Crystal & Symmetry & System & Theory & Calculated direct band gap [eV] \\
\hline
zinc-blende SiGe & F-43m & - & r²SCAN & 2.130 \\
W2MoS4Se2 & - & atomically thin sheet & GGA-PBE & 1.768 \\